Computed values

amorphous In-Ga-Zn oxide (In:Ga:Zn = 3:2:1), In atom (bonded to 6 O; 3.70 Å from the defect) at an O vacancy (charge +2; the missing O was bonded to 2 In, 1 Ga and 1 Zn; nearest metals Ga at 2.0 Å, In at 2.1 Å, Zn at 2.2 Å, In at 2.2 Å and In at 3.4 Å) by HSE06 on r2SCAN geometries (remark: such values missed their lab check, which had only other elements; a learned potential made the glass) -> quadrupole coupling C_Q of ¹¹⁵In 254 MHz
amorphous In-Ga oxide (In:Ga = 1:5), In atom (bonded to 6 O; 3.68 Å from the defect) at an O vacancy holding one H (charge +1; as H on metal; the missing O was bonded to 3 Ga; nearest metals Ga at 2.0 Å, Ga at 2.1 Å, Ga at 2.2 Å, In at 3.5 Å and In at 3.7 Å) by HSE06 on r2SCAN geometries (remark: such values missed their lab check, which had only other elements; a learned potential made the glass) -> quadrupole coupling C_Q of ¹¹⁵In -229 MHz
amorphous oxide with a metal composition of In:Ga:Zn = 3:1:1, In atom (with a share of the trapped electrons; neighbours O at 2.09, 2.10 and 2.11 Å; nearest metal In at 2.74 Å; 2.12 Å from the defect) at an O vacancy (charge 0; the missing O was bonded to 3 In and 1 Zn; nearest metals In at 1.8 Å, In at 2.1 Å, Zn at 2.4 Å, In at 2.4 Å and Ga at 2.9 Å) by r²SCAN (remark: such values missed their lab check, which had only other elements; a learned potential made the glass) -> quadrupole coupling C_Q of ¹¹⁵In 252 MHz, field-gradient asymmetry η 0.36
amorphous oxide with a metal composition of In:Ga:Zn = 2:1:1, In atom (bonded to 5 O; 3.51 Å from the defect) at an O vacancy holding one H (charge -1; as H on metal; the missing O was bonded to 1 In, 1 Ga and 1 Zn; nearest metals Ga at 1.5 Å, In at 1.8 Å, Zn at 2.1 Å, In at 3.6 Å and In at 3.6 Å) by HSE06 on r2SCAN geometries (remark: such values missed their lab check, which had only other elements; a learned potential made the glass; it may ionize in a larger cell; metals trap two of the electrons, and in HSE06 such forms are almost never as stable as charge +1) -> quadrupole coupling C_Q of ¹¹⁵In 188 MHz